Simulation summary

r2SCAN run on O-vacancy–H complex, i.e. one H sitting in V_O, in a-In2O3 (150 atoms per supercell), defect charge +1, three In–H bonds of 1.94, 2.03 and 2.40 Å, nearest O at 2.54 Å from H (remark: a learned potential made the glass; this method's wavenumbers just missed their lab check) finished: highest harmonic wavenumber of H = 1247 cm-1, Bader charge of H = -0.50 e